[r²SCAN+rVV10] short-circuited MoN/wz-GaN/MoN heterostructure (N-terminated electrodes, all layers (0001)-oriented), 8 cation planes thick, NiAs-type MoN strained to fit the film, abrupt single-domain model, at the interface that the polarization points away from (remark: not checked against measurements; an electrode reconstructed): number of film-to-electrode N–N contacts, normalised by interface area = 11.4 per nm², shortest N(film)–N(electrode) distance = 1.43 Å, average N(film)–N(electrode) contact distance = 1.43 Å, interfacial Ga–N contact density (Ga in the film, N in the electrode) = 3.8 per nm², shortest distance from a film gallium atom to an electrode nitrogen atom = 1.88 Å, average Ga–N contact length (Ga in the film, N in the electrode) = 1.88 Å
[a collision-limit estimate on PBE0-D3(BJ)] gas-phase reaction TiCl3(NMe2) → TiCl3 + NMe2 (remark: not checked against measurements): log10 of the upper limit to the high-pressure-limit rate constant (s⁻¹) at 200 °C = -12.8, log10 of the upper limit to the high-pressure-limit rate constant (s⁻¹) at 300 °C = -7.2, log10 of the upper limit to the high-pressure-limit rate constant (s⁻¹) at 400 °C = -3.4
[LAK ΔSCF on r²SCAN geometries] amorphous indium-zinc oxide (1:5 In:Zn), nearest metal to an H on metal at an O vacancy holding one H (charge -1; with two electrons trapped on metals) (remark: not checked against measurements; a learned potential made the glass; without the cell's charged background, about 0.2 eV higher per unit of positive charge; most sites may ionize in a larger cell; most sites are probably less stable than at charge +1): average Zn 2p binding energy shift for 4 sites occupied by Zn, with respect to the Zn average in the defect-free film = 0.34 eV, ΔE_B(Zn 2p) relative to the Zn average in the defect-free film (minimum of 4 Zn sites) = -0.13 eV, ΔBE(Zn 2p) relative to the Zn mean in the defect-free film (max of 4 Zn sites) = 0.67 eV
[r²SCAN+rVV10] freestanding AlN thin film with (0001) orientation and 3 cation layers derived from the wurtzite structure (P63mc), bare, faces named by its polarization as cut (remark: not checked against measurements; the film left that phase as it relaxed, and what it became depends on the search): mean M–(μ_3-N) bond distance on the face with negative bound charge = 1.79 Å, average partial charge (Bader) of N with cation coordination number 3 at the negative polar surface = -2.40 e
[r²SCAN+rVV10] isolated iridium adatom on the (111) surface of copper subjected to 1.5% tensile biaxial strain (remark: this method missed its lab check on metal adatoms; functionals disagree on its spin): adsorption energy relative to the free atom (negative = bound) = -4.220 eV
[PBEsol ΔSCF on r²SCAN+rVV10 geometries] bare Al(111) slab, Cl atom (bonded to Al of the surface) of the adsorbed product of the step MoO2Cl2 → MoO2Cl* + Cl*, adsorbed at an areal density of 0.91/nm² (remark: not checked against measurements; not fully relaxed in its magnetic state; the product may have lower forms): Cl 2p3/2 BE shift (after adding the work function of the surface without adsorbates, reference: Cl attached to Mo in MoO2Cl2 vapor) = -4.20 eV
[r²SCAN on HSE06 geometries] wurtzite ZnO (P63mc), Ag on Zn's site, charge +1, spin 1, about Cs symmetry, nucleus: O with 3 Zn at 1.95 to 2.00 Å and 1 Ag at 2.09 Å, 2.09 Å from the atom with the most spin, mean of 2 alike: C_Q(¹⁷O) = -1.80 MHz, integrated spin magnetization in the atom's Voronoi volume = 0.179 electrons
[scalar-relativistic r²SCAN] isolated neutral Cl–Ta diatomic system, classical trajectories on the repulsive branch of the lowest potential curve found, Cl impinging on stationary Ta, laboratory impact energy (remark: not checked against measurements): nuclear stopping cross section per target atom at a projectile energy of 120 eV = 135 eV Å², nuclear stopping cross section per target atom at a projectile energy of 359 eV = 251 eV Å², nuclear stopping cross section per target atom at a projectile energy of 1196 eV = 443 eV Å², nuclear stopping cross section per target atom at a projectile energy of 3588 eV = 686 eV Å²
[transition-state theory on r²SCAN+rVV10 (no better than guessing on published processes)] clean TiN(100) vs. a-HfO2 with 6.7 OH/nm², initial uptake of MoO2Cl2 after the inhibitor butylphosphonic acid (100 Pa; a layer with a one-molecule gap in each cell wherever it stays), under 10 Pa of precursor (remark: this method missed its lab check on sticking probabilities; first steps on ideal surfaces, not a film's selectivity; one patch of a glass that a learned potential made; the limits are for a further step that takes 1 s or no time; this approach missed its lab check on selectivity; uptake on HfO2 is rough; uptake on TiN(100) is rough): log₁₀ of uptake rate on TiN(100) over HfO2 (lower limit, 250 °C) = -5.0, log₁₀ of uptake rate on TiN(100) over HfO2 (lower limit, 400 °C) = -4.9, log₁₀ of uptake rate on TiN(100) over HfO2 (lower limit, 550 °C) = -4.4, upper-bound log10 uptake-rate ratio TiN(100)/HfO2 at 250 °C = -2.2, upper-bound log10 uptake-rate ratio TiN(100)/HfO2 at 400 °C = -1.9, upper-bound log10 uptake-rate ratio TiN(100)/HfO2 at 550 °C = -1.7
[r²SCAN+rVV10] P4mm PbTiO3(001) slab between two RuO2-terminated SrRuO3(001) electrodes held at the same potential, 17 cation planes thick, ending in PbO, cubic perovskite SrRuO3 strained to fit the film, abrupt single-domain model, at the interface that the polarization points toward (remark: not checked against measurements): interfacial Pb–Sr contact density (Pb in the film, Sr in the electrode) = 6.6 per nm², shortest distance from a film lead atom to an electrode strontium atom = 3.87 Å, average Pb–Sr contact length (Pb in the film, Sr in the electrode) = 3.87 Å
[r²SCAN+rVV10] O-deficient, Lu-doped monoclinic HfO2 (P21/c), 18.8% of cation sites holding Lu and 4.69% of O sites empty for charge neutrality, fully relaxed, single Hf26Lu6O61 SQS (remark: not checked against measurements): ⟨ε_∞⟩ = 4.40
[r2SCAN] silicon, complex of nickel in an interstitial position and boron at a substitutional site (Ni_i–B_Si), global-minimum configuration found for each charge state: lowest principal value of the elastic dipole tensor for q = -1, E_F = E_VBM (positive = expansive) = -9.2 eV, intermediate principal value of the force dipole tensor (elastic dipole, positive for dilation of the crystal) in the -1 charge state, E_F at the valence band top = -9.2 eV, largest principal value of the elastic dipole tensor in charge state -1 with the Fermi level at the VBM (positive for lattice expansion) = -8.6 eV
[r²SCAN + spin-orbit coupling] YNi2B2 (C2/c), r2SCAN-optimized geometry with lattice parameters b < c < a: resistivity times electron mean free path (same λ for all states, from the directional mean of the conductivity) = 15.8 ×10⁻¹⁶ Ω m²
[rev-vdW-DF2//PBE0-D3(BJ)] gas-phase reaction Co(Me-amd)2 → Co(CH3NC(CH3)N)(Me-amd) + CH3, Me-amd: N,N'-dimethylacetamidinate (remark: not checked against measurements; a ground state's spin is unsure): 298 K enthalpy of reaction = 225.5 kJ mol⁻¹
[ωB97M-V//ωB97X-D3(BJ)] gas-phase dissociation InCl(OMe)⁻ → In(OMe) + Cl⁻ (remark: not checked against measurements): reaction energy for dissociation at 0 K = 1.41 eV
[LAK on r²SCAN geometries] amorphous InGaZnO4 of low density (5.53 g/cm³), In atom (bonded to 4 O; 3.54 Å from the defect) at an O vacancy (charge 0; the missing O was bonded to 1 In, 1 Ga and 2 Zn; nearest metals Ga at 1.6 Å, Zn at 1.8 Å, In at 2.2 Å, Zn at 2.6 Å and Ga at 3.5 Å) (remark: such values missed their lab check, which had only other elements; a learned potential made the glass): ¹¹⁵In NQCC (C_Q) = -178 MHz
[rev-vdW-DF2//r²SCAN+rVV10] amorphous Ta2O5 surface with an OH density of 4.7 nm⁻², reaction [C5H7O2]* + HfCl4 → Cl* + [C5H7O2]HfCl3* at a full inhibitor layer of acetylacetone (enol) (bound by Hacac + OH* → C5H7O2* + H2O; 3.1 per nm²), less one molecule per cell,, 1.27 nm² supercell (remark: not checked against measurements; one patch of a glass that a learned potential made; the slab has a lower form): reaction energy from the separated reactants to the adsorbed products = -0.62 eV
[PBEsol ΔSCF on HSE06 geometries] SiO2 on the polar faces of 4H-SiC, C atom (bonded to 4 Si at 1.79 to 1.86 Å; 2.7 Å from the defect's centre; 1.6 Å into the 4H-SiC from the interface at the Si face (0001) of 4H-SiC) at interstitial H (charge 0; spin moment 1 μB; 0.6 Å into the amorphous SiO2 from the interface at the Si face (0001) of 4H-SiC) in a stack (remark: atoms' shifts narrowly missed their lab check; one small model of the interface): C 1s chemical shift due to initial-state effects, relative to the same atom in the defect-free system = 0.68 eV, final-state contribution to the C 1s core-level shift relative to the same atom without the defect = -0.07 eV
[r²SCAN+rVV10 on r²SCAN geometries] amorphous SiBCN with 8% H and one added Mo atom, q = +1, midgap Fermi level, mean over the most stable site in each supercell (remark: not checked against measurements; the glass is a bond-switching model; the guest binds to a flaw of the glass in some cells; the glass settled further in some cells): formation energy with μ_Mo = E(bulk Mo) = 1.00 eV, dissolution energy with respect to a free Mo atom = -4.99 eV
[DD-RSH-CAM] CuAu-ordered GaAlAs2 (P-4m2), Bi on Al's site, an ordered alloy (remark: spin-orbit coupling matters here, and is left out): (+2/+1) double donor level above the valence band = 0.55 eV, (+2/+1) double donor level below the conduction band = 1.49 eV, (+1/0) donor level above the valence band = 1.05 eV, (+1/0) donor level below the conduction band = 0.99 eV
[HSE06 (partly with r²SCAN force constants) + T-matrix] magnesium oxide, sulfur substituting for oxygen (SO), electrically neutral (remark: not checked against measurements): resonance frequency for phonon scattering = 6.8 THz
[ωB97M(2)//PBE0-D3(BJ)] gas-phase reaction SiMe3(Me-amd) → SiMe3 + Me-amd, Me-amd: N,N'-dimethylacetamidinato (remark: not checked against measurements): bond dissociation enthalpy (BDE) at 298 K = 407.6 kJ mol⁻¹
[r²SCAN+rVV10] β-Si3N4(0001) with 6.0 × 10¹⁴ cm⁻² OH and 6.0 × 10¹⁴ cm⁻² NH, butanethiol adsorbed, 1.50 nm² supercell (remark: not checked against measurements; the slab has a lower form): molecular E_ads, negative for exothermic adsorption = -0.62 eV
[rev-vdW-DF2] amorphous Al2O3 with 7.2 OH per nm², band of the O-H stretch of hydrogen-bonded OH bonded to three Al (one mode per cell), 1.1 nm² cell (remark: such values missed their lab check in r2SCAN+rVV10; one small patch, and a learned potential made the glass): harmonic frequency = 2054 cm-1
[r²SCAN+rVV10] H-containing amorphous SiOCN (11 at.% H, simulated as Si40O40N18C10H14), one H2 molecule, site: bottleneck of one cell, ring atoms: 8 Si, 2 C, 1 N, 5 O, center to nearest atom of undisturbed glass: 2.1 Å, closest contact: H–O 2.16 Å (remark: the glass is a bond-switching model): length of the diffusive jump over the energy barrier = 5.9 Å, largest net host-atom displacement for the hop across the barrier = 0.1 Å, activation energy for that single hop out of the shallower well (coarser computational settings) = 0.25 eV, E_TS − E(deeper site) for that single hop at coarser settings = 0.47 eV
[LAK on r²SCAN geometries] amorphous form of Ga2O3, Ga atom (bonded to 5 O; 2.99 Å from the defect) at an O vacancy holding one H (charge -1; as H on metal; the missing O was bonded to 3 Ga; nearest metals Ga at 1.3 Å, Ga at 1.6 Å, Ga at 2.6 Å, Ga at 3.5 Å and Ga at 3.5 Å) (remark: such values missed their lab check; a learned potential made the glass; metals trap two of the electrons, and in HSE06 such forms are almost never as stable as charge +1): nuclear quadrupole coupling constant C_Q of ⁷¹Ga = 36.2 MHz
[transition-state theory on r²SCAN+rVV10] amorphous HfO2 surface with an OH density of 6.7 nm⁻², reaction [C4H9S]* + MoO2Cl2 → Cl* + [C4H9S]MoO2Cl at a full inhibitor layer of butanethiol (bound by BuSH + OH* → C4H9S* + H2O; 3.3 per nm²), 1.19 nm² supercell, gas pressure 10 Pa (remark: not checked against measurements; from a constrained structure, not a true saddle; in the adsorbed product the ligand only bridges to the surface; one patch of a glass that a learned potential made; the constraint may raise the top; the products lie above the transition state; the separated products may be too high; with estimated vibrations): log10 of the site-normalised net rate (s⁻¹) at 250 °C, parallel reactions not considered = 4.2, log10 of the site-normalised net rate (s⁻¹) at 400 °C, parallel reactions not considered = 3.7, log10 of the site-normalised net rate (s⁻¹) at 550 °C, parallel reactions not considered = 3.0
[RPBE//rev-vdW-DF2] the reaction TiF3* → TiF2* + F* on N/Ti-terminated TiN(100): activation energy from the adsorbed reactant = 1.42 eV
[LAK on r²SCAN geometries] amorphous InGaZnO_x (In/Ga/Zn molar ratio 1/3/6), O atom (bonded to 1 Ga and 2 Zn; 2.82 Å from the defect) at an O vacancy (charge +2; the missing O was bonded to 1 Ga and 3 Zn; nearest metals Zn at 2.1 Å, Zn at 2.4 Å, Ga at 2.5 Å, Ga at 2.9 Å and Zn at 3.2 Å) (remark: such values missed their lab check; a learned potential made the glass; the structure isn't a minimum in HSE06; includes a lasting rearrangement of the glass): electric quadrupole coupling constant C_Q of the O-17 nucleus = 5.43 MHz
[r²SCAN ΔSCF on r²SCAN+rVV10 geometries] monoclinic ZrO2(-111) hydroxylated to 4.5 bridged OH groups/nm², surface Zr atom (bonded to 6 O; 1.3 Å below the adsorbate-free surface's top heavy atom) beside the adsorbed product of the step OH* + aniline → NHPh* + H2O, adsorbed at an areal density of 0.75/nm² (remark: its lab check passed, but had no case like this; the product may have lower forms; less sure for a transition metal in a compound): E_B(Zr 3d5/2) − E_B(substrate Zr 3d5/2) = 0.37 eV, Zr 3d5/2 initial-state shift vs. the substrate line = 0.30 eV, relaxation contribution to the Zr 3d5/2 chemical shift with respect to the substrate peak = 0.07 eV
[scalar-relativistic r²SCAN] isolated neutral P–S diatomic system, classical trajectories on the repulsive branch of the lowest potential curve found, P impinging on stationary S, laboratory impact energy (remark: not checked against measurements): nuclear stopping cross section per target atom at a projectile energy of 197 eV = 307 eV Å², nuclear stopping cross section per target atom at a projectile energy of 590 eV = 495 eV Å², nuclear stopping cross section per target atom at a projectile energy of 1966 eV = 736 eV Å², nuclear stopping cross section per target atom at a projectile energy of 5898 eV = 921 eV Å²
[LAK on r²SCAN geometries] amorphous indium-zinc oxide (1:2 In:Zn), O atom (bonded to 4 Zn; 3.59 Å from the defect) at an O vacancy holding one H (charge -1; as H on metal; the missing O was bonded to 1 In and 3 Zn; nearest metals In at 1.9 Å, Zn at 1.9 Å, Zn at 2.3 Å, Zn at 2.4 Å and Zn at 3.6 Å) (remark: such values missed their lab check; a learned potential made the glass; it may ionize in a larger cell; metals trap two of the electrons, and in HSE06 such forms are almost never as stable as charge +1): electric quadrupole coupling constant C_Q of the O-17 nucleus = 2.12 MHz